Computed values

Compound	Space group	System	experiment	Functional	Remark	Result
CaMg5Sb4 (calcium magnesium antimonide)	P-3m1	-	-	PET-OMAD-S (machine-learned potential)	-	c44 22.65 GPa; VRH Poisson's ratio 0.277; isotropic aggregate VP 4.213 km s⁻¹; transverse acoustic velocity vT in polycrystalline form 2.340 km s⁻¹; Debye temperature from elastic constants 259.7 K
intermetallic MgIrZn2	I4/mmm	-	-	DFT-PBEsol	-	frequency of the lowest Γ-point optical mode (negative values denote imaginary frequencies) 127.1 cm⁻¹; 300 K lattice-scattering resistivity in the basal plane 11.13 micro-ohm cm; ρc (phonon-limited, 300 K) 13.32 micro-ohm cm; EPC constant λ 0.381; electronic mean free path at room temperature 10.90 nm
Rh3Pd3Zn3InGa2	Cmm2	-	-	HSEsol	-	mean atomic volume 13.9 Å^3/atom
WVC2 (tungsten vanadium carbide)	Amm2	-	-	DFT-PBEsol	-	mean atomic volume 9.7 Å^3/atom
AuKCs3I2Cl	Pm	lattice parameters set to Cs3RbAuI2Cl values	-	DFT (r2SCAN)	-	frequency of the lowest Γ-point optical mode (negative values denote imaginary frequencies) 22.80 cm⁻¹; one-third of the trace of the high-frequency dielectric tensor 2.763; long-wavelength refractive index n∞ averaged over polarisation directions 1.662
Mg4SeTe3	R3m	-	-	MACE-MPA-0 (machine-learned potential)	-	mean atomic volume 32.4 Å^3/atom
intermetallic Cu10InSn	C2/m	-	-	DFT (r2SCAN)	doubtful: the k-mesh, or the interpolation on it, may be too coarse	lattice constant a 7.740 Å; b-axis lattice constant 7.698 Å; c 5.612 Å; angle β between the conventional lattice vectors a and c 110.0 °
Cu2BeBrCl3	Cm	(010) in-plane biaxial strain of -0.8%	-	DFT (r2SCAN)	-	mean atomic volume 20.9 Å^3/atom
Hf2SnN (hafnium tin nitride)	R3m	-	-	DFT (r2SCAN)	-	300 K lattice-scattering resistivity in the basal plane 13.99 micro-ohm cm; ρc (phonon-limited, 300 K) 49.75 micro-ohm cm; EPC constant λ 0.476; electronic mean free path at room temperature 7.249 nm
CuHg2AlS4 (copper mercury aluminum sulfide)	I-4	-	-	PET-MAD-S 1.6 (machine-learned potential)	without LO-TO splitting	highest phonon wavenumber at q = 0 (without LO–TO splitting) 423 cm⁻¹
ZrCdAg2Se2Te2	Fmm2	-	-	DFT (r2SCAN)	-	theoretical band-gap energy 0.82 eV
BaH2CdO2Cl2	P3m1	-	-	mBEEF	-	effective mass of electrons 0.55 m_0
hexagonal K3Sb	-	-	band gap = 1.1 eV (α)	DFT (LDA)	-	theoretical band-gap energy 0.46 eV
Fe2Si (iron silicide)	P-3m1	(0001) in-plane biaxial strain of -0.5%	-	WC	-	total magnetic moment per atom 0.67 μ_B/atom
AlIn3Sb3As	Cm	uniaxially strained by -0.5% along [100]	-	DFT-PBEsol	without LO-TO splitting	highest phonon wavenumber at q = 0 (without LO–TO splitting) 319 cm⁻¹
Zn2Ge2P3Sb	C2	-	-	hybrid DFT (HSE06)	without LO-TO splitting	highest phonon wavenumber at q = 0 (without LO–TO splitting) 382 cm⁻¹
LaNiSi2	R-3m	-	-	MS1	-	E_form -0.68 eV per atom
ZnHgS2 (zinc mercury sulfide)	Pmn2_1	(001) in-plane biaxial strain of -1.5%	-	M06-2X	-	theoretical band-gap energy 3.94 eV
Ti5Si (titanium silicide)	Cmmm	-	-	hybrid DFT (HSE06)	-	frequency of the lowest Γ-point optical mode (negative values denote imaginary frequencies) 118.9 cm⁻¹
Zn4Se3Te	Pmm2	-	-	rVV10	-	mean atomic volume 24.4 Å^3/atom
YCuSi (yttrium copper silicide)	P-62m	-	-	DFT (r2SCAN)	-	E_form -0.65 eV per atom
intermetallic RuPdGa2	P4/mmm	-	-	hybrid DFT (HSE06)	doubtful: it includes the strain energy of another functional's geometry	E_form -0.67 eV per atom
intermetallic TaNbW2Mo8	P-1	+2.4% equibiaxial strain in (100), other strain components zero	-	DFT (r2SCAN)	-	DOS near EF (about ±0.4 eV) 0.483 states/eV per atom; energy difference ΔE with respect to the unstrained lattice 33.23 meV atom⁻¹; mean in-plane stress (negative in compression) 13.07 GPa
NaAlS2 (sodium aluminum sulfide)	I-4m2	-	-	PET-MAD-S 1.6 (machine-learned potential)	without LO-TO splitting	highest phonon wavenumber at q = 0 (without LO–TO splitting) 511 cm⁻¹